Within PBE+U, RbCr$_2$F$_7$ (P2/m, #10) is found to have a formation energy of -3.06 eV per atom.